Calculations on a freestanding (110) thin film (t = 2.83 nm) of tetragonal Al₂Cu (I4/mcm) (27 atomic layers thick, Al surface and Cu subsurface layers 0.77 Å apart on each side before relaxation, [001] transport at 300 K, resolved by projection onto atom-centered spheres) with r2SCAN meta-GGA yield a proportion of conductance from surface states in the ballistic limit (weight within 5 Å of the surface exceeding 75%) of 4 %.

With r2SCAN meta-GGA, we obtain for a freestanding (111) thin film (t = 4.91 nm) of cubic CoSi₂ (Fm3̄m) (48 atomic layers thick, Si surface and Co subsurface layers 0.77 Å apart on each side before relaxation, [101̄] transport at 300 K, resolved by projection onto atom-centered spheres) a proportion of conductance from surface states in the ballistic limit (weight within 5 Å of the surface exceeding 75%) of 4 %.